DFT results

crystal  symmetry  case  functional  result  observed
wurtzite ZnSe  -  -  WC  calculated minimum vertical band gap 1.202 eV  band gap 2.8 eV (wurtzite, 300 K, direct)
MgY  Pm-3m, cubic  at the lattice parameters of MgLa  HSE12+SOC  DOS within ~0.2 eV of EF 0.797 states/eV per atom; Fermi-surface average of vF 4.812 10⁵ m/s; VRH shear modulus G 22.71 GPa; modulus of elasticity (Hill average) 52.94 GPa; C11 40.95 GPa; C12 19.12 GPa  unstrained MgY (Pm-3m): shear modulus 26.8 GPa (Voigt average from measured stiffnesses), C11 53.3 GPa, C12 36.4 GPa
In3Al3N5Sb  P3m1, trigonal  -  GGA-PBEsol  optical reflectivity at a wavelength of 589 nm 28.57 %; RI at 589 nm 1.865; imaginary refractive index (589 nm) 1.495; RI at 193 nm 1.828; imaginary refractive index (193 nm) 1.462  -
SrPd5Ge2  Immm  +2.4% biaxial strain in the (001) plane  GGA-PBEsol  DOS within ~0.2 eV of EF 0.421 states/eV per atom; E_strain 11.03 meV atom⁻¹; half-trace of the in-plane stress tensor (compression negative) 4.246 GPa  -